Computed values

[r2SCAN+U] monoclinic ZnMnO5P (C2/c) (remark: without LO-TO splitting): ω_max(Γ) = 1074 cm-1
[DFT (r2SCAN)] tetragonal Zr3SiO8 (I-42m): electron Fröhlich parameter αe = 3.06, Eb (electron polaron) = 240 meV, e⁻ polaron eff. mass = 3.3 mₑ, hole Fröhlich parameter αh = 3.77, h⁺ polaron binding energy = 299 meV, m_pol (holes) = 6.1 mₑ
[DFT (r2SCAN)] CaAl2Se2S2 (Cccm), at 300 K: phonon thermal conductivity = 1.9 W/(m·K), lattice thermal conductivity without isotope scattering = 2.0 W/(m·K), lattice thermal conductivity of a polycrystal with 100 nm grains = 1.6 W/(m·K), lattice contribution to the thermal diffusivity = 1.3 mm²/s, constant-volume heat capacity = 1.55 MJ/(m³ K), specific-heat-weighted anharmonic phonon linewidth in percent of frequency = 2.4
[r2SCAN+U] tetragonal strontium molybdate(IV) (SrMoO3) (P4/mmm): magnetization M = 0.00 Bohr magnetons per atom
[r2SCAN+U and HSE06] monoclinic MoLiP2O7 (P21) (remark: signs depend on the cell's orientation): piezoelectric modulus e14 = -0.06 C m⁻², piezoelectric modulus e16 = -0.03 C m⁻², piezoelectric modulus e21 = -0.10 C m⁻², piezoelectric modulus e22 = -0.13 C m⁻², piezoelectric modulus e23 = -0.27 C m⁻², piezoelectric modulus e25 = 0.02 C m⁻²
[hybrid DFT (HSE06)] orthorhombic Cs2Te3 (Cmc21): electronic contribution to the dielectric constant = 6.55, RI = 2.56, Δn = 0.978, normal-incidence reflectivity from ε∞ = 0.192, electronic polarisability = 34.6 Å³ per formula unit
[DFT (r2SCAN)] LaYO2Se (P21/m): average on-site IFC (La) = 200 N/m, average on-site IFC (Y) = 205 N/m, average on-site IFC (O) = 161 N/m, average on-site IFC (Se) = 68 N/m
[DFT (r2SCAN)] orthorhombic Pd3Ta2S8 (Pbam): one-dimensional rms displacement of Pd atoms at 298 K = 0.087 Å, one-dimensional rms displacement of Ta atoms at 298 K = 0.079 Å, one-dimensional rms displacement of S atoms at 298 K = 0.091 Å
[DFT (r2SCAN)] Cu2NiSiS4 (Fmm2): square root of the a-axis mean-square displacement of Cu at 298 K = 0.115 Å, u_rms(Cu) along b at 298 K = 0.113 Å, root-mean-square displacement of copper along the c axis at 298 K = 0.111 Å, square root of the a-axis mean-square displacement of Ni at 298 K = 0.096 Å, u_rms(Ni) along b at 298 K = 0.092 Å, root-mean-square displacement of nickel along the c axis at 298 K = 0.106 Å
[DFT (r2SCAN)] rhombohedral RuLu6O12 (R-3): root-mean-square displacement of lutetium along the c axis at 298 K = 0.065 Å, 298 K rms displacement ⟨u_⊥c²⟩^(1/2) of lutetium atoms = 0.068 Å, root-mean-square displacement of ruthenium along the c axis at 298 K = 0.057 Å, 298 K rms displacement ⟨u_⊥c²⟩^(1/2) of ruthenium atoms = 0.055 Å, root-mean-square displacement of oxygen along the c axis at 298 K = 0.076 Å, 298 K rms displacement ⟨u_⊥c²⟩^(1/2) of oxygen atoms = 0.081 Å
[DFT (r2SCAN)] orthorhombic Sn2InBiS5 (Cmc21): Kurtz–Perry effective second-harmonic generation coefficient dKP = 71.0 pm/V, maximum SHG coefficient d for parallel pump and harmonic polarizations = 119 pm/V, Miller δ = 0.074 pm/V
[HSE06 + SOC] cubic BiAuCa: carrier concentration n = p in the undoped material at 300 K = 1.9e+20 cm⁻³, carrier concentration n = p in the undoped material at 600 K = 2e+20 cm⁻³, carrier concentration n = p in the undoped material at 900 K = 2.2e+20 cm⁻³